Computed values

At the HSE06 hybrid DFT level, an As vacancy in the interface region of Al2O3 on As-terminated In0.5Ga0.5As(001) (3.8 Å into the In0.5Ga0.5As from interface 1, the upper As-terminated (001) face of In0.5Ga0.5As against Al2O3, at a site bonded to 2 Ga + 2 In) (remark: one site in one model; one charge is only metastable; includes a wider rearrangement of the stack; this method missed its lab check; includes rebonding) shows an optical (vertical) defect level for charge +2 → +1, referenced to the valence band edge of In0.5Ga0.5As of 0.54 eV, a Franck-Condon shift in the final state of the +2 → +1 charge transition of 1.23 eV and a mass-weighted structural difference between the equilibrium geometries in charge states +2 and +1 of 61.8 amu^½ Å.